Calculated properties

Compound; Space group; System; experiment; Functional; Remark; Result
VBiO3; #221; fixed AlBiO3 cell; -; r²SCAN; doubtful; largest atomic spin magnetic moment 1.333 μ_B
LaMn2SiN; #63; -; -; GGA-PBEsol; -; largest atomic spin magnetic moment 1.902 μ_B
Ba6Ni5O15; #155; (10-10) plane strained biaxially by -1%; -; r²SCAN; -; "largest atomic spin magnetic moment 1.618 μ_B; strain energy per atom 2.182 meV per atom; mean in-plane normal stress in the tension-positive convention -2.297 GPa"
CuSO4; #82; fixed AgSO4 cell; unstrained CuSO4 (CuSO4 type, Pnma): ordered moment 0.8 μB (for Cu, neutron diffraction); revTPSS; doubtful: the run may have ended in a false, metastable or unconverged electronic or spin state; largest atomic spin magnetic moment 0.000 μ_B